Computed values

PBEsol run on germanium, F interstitial (F_i), at the measured lattice, charge +1, C2 symmetry, local vibrational mode: the only one, an asymmetric Ge-F-Ge stretch finished: vibrational wavenumber in the harmonic approximation using a cell with 64 sites and a single k point = 465 cm^-1